Computed values

According to GGA-PBEsol, Ru diffusion along the coincidence interface of Mo(001) with TiN(001) (domain-matched at 8:9 surface unit cells, 45° twist, TiN carrying strains of -0.7% and -0.7%) (remark: the same calculation in r2SCAN missed its lab check; an idealized interface) has a segregation energy from its most stable site in bulk Mo (negative if bound) of -1.84 eV.